DFT-PBEsol gives the LaYSi(100) surface in #139 (4.4 Å film) a surface energy per unit area of 0.92 J m⁻².